Calculated properties

According to r2SCAN, MoNiRh2 (Pmmn) has a CIELAB lightness of 85, a CIELAB a* of -1, a b* (CIELAB color) of -3 and a C*ab of 3.
According to r2SCAN, AgTi4S8 (R-3m) has a CIELAB lightness of 64, a CIELAB a* of 1, a b* (CIELAB color) of 12 and a C*ab of 12.
At the r²SCAN+rVV10 level, SrInAs (Pnma) shows a CIELAB lightness of 71, a CIELAB a* of -2, a b* (CIELAB color) of -2 and a C*ab of 2.
According to r2SCAN, Ni5Pt2Cu (I4/mmm) has a CIELAB lightness of 87, a CIELAB a* of 1, a b* (CIELAB color) of 4 and a C*ab of 4.